Formula, Symmetry, System, Theory, Electron effective mass [m_e]
AlB3N3P, No. 187, -, DFT-PBE, 0.32
GaS, -, free-standing 2D crystal, PBE+D3, 0.21